compound & symmetry & method & theoretical band gap [eV] \\
\hline
In5BiSe4 & Immm & HSE06 & 0.00 \\